First-principles data

YAg3P2S8(100) slab [C2/c, monoclinic], S-terminated, with Ag, S and S beneath
functional: r2SCAN meta-GGA
tensile surface stress τ averaged over in-plane directions: 0.2 N/m

MgBeS2 [I-42d, tetragonal], Mg-on-Be antisite defect (MgBe)
functional: DD-RSH-CAM
(0/2+) defect level above the top of the valence band: 0.18 eV
(0/2+) defect level below the bottom of the conduction band: 4.82 eV

monoclinic Y2WO6(001) slab, terminated by a half-occupied layer of Y, with 2 O beneath
functional: r2SCAN meta-GGA
calculated Eg,surf: 3.39 eV

BaLaMgRuO6 [I-4], (100) surface, ending in 2 O over BaLaMgRuO2
functional: r2SCAN meta-GGA
γ_surf: 1.25 J/m^2

Ba3ZrRuO7 [I4mm], (101) surface, ending in Ba over O, Ba and O and, on the other side, ending in O over Ba, O and ZrO
functional: r2SCAN meta-GGA
mean specific surface energy: 1.05 J/m^2
average isotropic surface stress (positive = tensile): 1.9 N/m

monoclinic HfO2 [P21/c], La on Hf's site next to Sr on Hf's site
functional: r2SCAN meta-GGA
remark: the host may rearrange around La_Hf–Sr_Hf(0); the host may rearrange around Sr_Hf(0)
binding energy Eb ((La_Hf–Sr_Hf)^× formed from La_Hf^× + Sr_Hf^×, isolated defects minus complex): 0.70 eV

CdxPb1−xS (x = 0.938) [P63mc, hexagonal], disordered solid solution
functional: r²SCAN+rVV10
average Cd–S nearest-neighbor distance: 2.54 angstrom
average Pb–S nearest-neighbor distance: 2.80 angstrom

Sc8As4Se3(010) slab [C2/m, monoclinic], Sc4As2Se-terminated, with Sc4As2Se2 beneath and, on the other side, Sc4As2Se2-terminated, with Sc4As2Se beneath
functional: r2SCAN meta-GGA
mean specific surface energy: 0.67 J/m^2
average isotropic surface stress (positive = tensile): 1.6 N/m

ScNiC2 [P4/nmm, tetragonal], neutral Ni vacancy (VNi), μ_Ni at the Ni-rich limit
functional: r2SCAN meta-GGA
defect formation energy without geometry optimisation: 1.28 eV
change in total magnetic moment: 0.0 Bohr magnetons

LiZnCl3 [Cmc21, orthorhombic]
functional: r²SCAN+rVV10
atomic volume: 21.3 Å³ per atom

fluorite-type BaF2, neutral F vacancy (VF), net charge 0, unpaired electrons: 1
functional: HSE06 hybrid DFT
remark: not checked against measurements
formation energy E_f for μ = ½E(isolated F2): 6.60 eV

Ti2Ga3(100) slab [P4/m, tetragonal], terminated by a half-occupied layer of Ga, with Ga and Ti beneath
functional: r2SCAN meta-GGA
tensile surface stress τ averaged over in-plane directions: 2.4 N/m

Ti2P(10-10) slab [P-62m, hexagonal], Ti-terminated, with P, Ti and Ti2P beneath
functional: r2SCAN meta-GGA
γ_surf: 1.94 J/m^2

beta-Ga2O3 [C2/m, monoclinic], In–In defect pair (InGa–InGa)
functional: HSE06 hybrid DFT
binding energy Eb ((In_Ga–In_Ga)^× formed from In_Ga^× + In_Ga^×, isolated defects minus complex): 0.01 eV

NbSe2Cl2 [P-1, triclinic], substitutional F impurity at the Cl site (FCl), 2i, frac. coords. 0.16 0.99 0.78, growth conditions minimizing the defect's E_form
functional: r²SCAN+rVV10 with HSE06 band edges
remark: further charges may be stable
midgap formation energy: 0.55 eV

rock-salt SrS, substitutional P impurity at the S site (PS), under the most favorable growth conditions for the defect
functional: r²SCAN+rVV10 with HSE06 band edges
charge-state +3 formation energy (EF at the VB maximum): -0.16 eV
charge-state +2 formation energy (EF at the VB maximum): 0.41 eV
charge-state +1 formation energy (EF at the VB maximum): 0.54 eV
charge-state 0 formation energy (EF at the VB maximum): 1.17 eV
charge-state -1 formation energy (EF at the VB maximum): 2.78 eV

CmTeI [Pmmn]
functional: r²SCAN+rVV10
calculated monolayer band gap: 1.94 eV
calculated smallest direct gap of the isolated layer: 2.12 eV
calculated monolayer band gap with spin-orbit coupling: 1.68 eV

defect chalcopyrite ZnGa2Te4 [I-4], Cr on Zn's site, in the growth that favours it most
functional: r²SCAN+rVV10 with HSE06 band edges
remark: further charges may be stable
charge-state +3 formation energy (EF at the VB maximum): 1.35 eV
charge-state +2 formation energy (EF at the VB maximum): 0.66 eV
charge-state +1 formation energy (EF at the VB maximum): 0.53 eV
charge-state 0 formation energy (EF at the VB maximum): 0.86 eV
charge-state -1 formation energy (EF at the VB maximum): 1.84 eV
charge-state -2 formation energy (EF at the VB maximum): 4.23 eV

Y6MoO12 [R-3, rhombohedral], substitutional C impurity at the O site (CO), 18f site, fractional coordinates 0.03, 0.22, 0.4
functional: r²SCAN with HSE06 band edges
remark: further charges may be stable
(3+/4+) defect level above the top of the valence band: 2.38 eV
(3+/4+) defect level below the bottom of the conduction band: 1.27 eV

Zn4TeSe3 [R3m], interstitial Te, in the growth that favours it most
functional: r²SCAN+rVV10 with HSE06 band edges
remark: further charges may be stable
midgap formation energy: 3.05 eV

KErTe2(10-14) slab [R-3m, rhombohedral], Te-terminated, with KEr beneath
functional: r²SCAN+rVV10
change in distance of the outermost Te atoms from the slab midplane on relaxation: 0.07 angstrom

TlNdS2 [R-3m], Nd on Tl's site
functional: r²SCAN+rVV10 with HSE06 band edges
remark: further charges may be stable; 4f levels left out
(+/2+) defect level above the top of the valence band: 2.06 eV
(+/2+) defect level below the bottom of the conduction band: 0.09 eV
(0/+) defect level above the top of the valence band: 2.13 eV
(0/+) defect level below the bottom of the conduction band: 0.02 eV

B4 ZnO, Si–vacancy defect pair (SiZn–VO)
functional: r2SCAN meta-GGA
metastable (2+/3+) defect level above the top of the valence band: 0.20 eV

Ni2FeGa [Fm-3m], (100) surface, ending in FeGa over 2 Ni
functional: r2SCAN meta-GGA
vacuum work function: 4.06 eV

monoclinic BaSi2O5, substitutional Cr impurity at the Si site (CrSi), 8f (0.07, 0.11, 0.77), growth conditions giving the lowest defect formation energy
functional: r²SCAN with HSE06 band edges
midgap formation energy: 1.13 eV

Sr5Ti2N6 [C2/c, monoclinic], Ti vacancy (VTi)
functional: r²SCAN with HSE06 band edges
remark: further charges may be stable
unpaired electron count at charge +2: 0.00
unpaired electron count at charge -1: 1
unpaired electron count at charge -2: 0.00
unpaired electron count at charge -4: 0.00

Bi3SbTe6(10-2) slab [P21/m, monoclinic], Te-terminated, with Te and SbTe2 beneath
functional: r²SCAN+rVV10
energy of filled surface states above the top of the valence band: 0.10 eV
tensile surface stress τ averaged over in-plane directions: 0.1 N/m

CaLa2B10O19 [C2], (001) surface, ending in half a plane of O over O and LaBO2, from the bulk band edges
functional: r2SCAN meta-GGA
ionization potential (IP): 6.94 eV

Bi3SeCl7 [P3m1, trigonal]
functional: HSE06 hybrid DFT
calculated monolayer band gap: 3.29 eV

InSn2SbTe5 [Cmc21, orthorhombic]
functional: r²SCAN+rVV10
shortest In–Te bond length: 2.74 angstrom
shortest Sb–Te bond length: 2.95 angstrom
shortest Sn–Te bond length: 3.00 angstrom

ordered Sc3.5Ga1.5N(110) slab [Cmmm, orthorhombic], Ga-terminated, with Sc beneath
functional: r2SCAN meta-GGA
vacuum work function: 3.47 eV

ZrFe6Ge6 [P6/mmm], (0001) surface, ending in half a plane of Ge over Ge
functional: r2SCAN meta-GGA
vacuum work function: 5.13 eV